Simulation summary

At the r2SCAN+U level, Mn$_{2}$GeRuO$_{6}$ (R-3) shows a volume of 10.7 Å³/atom.
At the r2SCAN+rVV10 level, FeScO$_{3}$ (Pnma) shows a formation energy of -2.79 eV/atom.
At the DFT-HSE06 level, Cs$_{2}$HgCl$_{2}$ (P4/nmm) shows a computed band gap of 0.83 eV.
According to r2SCAN+rVV10, Cs$_{2}$MoSe$_{4}$ (Pnma) has a formation energy of -1.04 eV/atom.